{"compound": "NbBe8Sn3Si4As16", "space_group": "I-4", "method": "r2SCAN", "remark": "the magnetic order is undecided", "net magnetization [μ_B/atom]": 0.03}
{"compound": "CaNiIr intermetallic", "space_group": "Imma, No. 74", "method": "r2SCAN", "remark": "the magnetic order is undecided", "net magnetization [μ_B/atom]": 0.08}